1. tetragonal KNaNdTaO5 (space group P4/nmm, #129), hole transport: HSE06 Seebeck coefficient at room temperature and a carrier concentration of 1e+18 cm⁻³ 596 μV K⁻¹, Seebeck coefficient at room temperature and a carrier concentration of 1e+19 cm⁻³ 398 μV K⁻¹, Seebeck coefficient at room temperature and a carrier concentration of 1e+20 cm⁻³ 200 μV K⁻¹, Seebeck coefficient at room temperature and a carrier concentration of 1e+21 cm⁻³ 42 μV K⁻¹
2. NH4CsF2 (space group Pnma), holes: HSE06 + spin-orbit coupling (remark: The holes are so heavy that they may hop rather than move in bands, which the calculation assumes) Seebeck coefficient at 600 K and a carrier concentration of 1e+18 cm⁻³ 826 μV K⁻¹, Seebeck coefficient at 600 K and a carrier concentration of 1e+19 cm⁻³ 628 μV K⁻¹, Seebeck coefficient at 600 K and a carrier concentration of 1e+20 cm⁻³ 430 μV K⁻¹, Seebeck coefficient at 600 K and a carrier concentration of 1e+21 cm⁻³ 236 μV K⁻¹